{"compound": "substitutional tin (Sn_Ga) with additional hydrogen near the a-HfO2/a-InGa3Zn2O8 heterointerface", "system": "distance from interface 1 into the amorphous InGa3Zn2O8: 1.2 Å", "method": "r²SCAN", "remark": "one site in one model; one charge is only metastable; includes a wider rearrangement of the stack; its depth differs with its charge; the same calculation in HSE06 missed its lab check", "transition level above valence band of amorphous InGa3Zn2O8 (+2/0) [eV]": 2.78}
{"compound": "substitutional carbon (C_O) with additional hydrogen near the a-Al2O3/a-InGa3Zn2O8 heterointerface", "system": "distance from interface 1 into the amorphous InGa3Zn2O8: 5.9 Å", "method": "TASK", "remark": "one site in one model; one charge is only metastable; the passivant doesn't stay bonded at the defect; includes a wider rearrangement of the stack; an unsure charge correction; the same calculation in HSE06 missed its lab check", "transition level above valence band of amorphous InGa3Zn2O8 (+5/+4) [eV]": 4.09}